Calculated properties

the gas-phase reaction Al(CH3)BrCl → AlCl + CH3Br was studied in CCSD(T)//PBE0-D3(BJ) (remark: the same calculation in ωB97M-V missed its lab check on main-group barriers), where its activation enthalpy at 298 K (one step) equals 420.0 kJ/mol.
the gas-phase reaction MoOBr4 + SiH4 → Mo(O)HBr3 + SiH3Br was studied in r2SCAN-D4//PBE0-D3(BJ) (remark: not checked against measurements), where its activation enthalpy at 298 K (one step, from separated reactants) equals 85.5 kJ/mol.